Computed values

| formula | system | functional | ⁷³Ge quadrupolar coupling constant [MHz] | spin density integrated over the atom's Voronoi cell [electrons] |
|---|---|---|---|---|
| alpha-quartz germanium dioxide | germanium–oxygen divacancy (v_Ge–v_O), charge +1, spin 1/2, about C1 symmetry, nucleus: Ge with 4 O at 1.70 to 1.92 Å, part of the defect, 4.25 Å from the atom with the most spin | PBEsol on HSE06 geometries | -60.6 | 0.000 |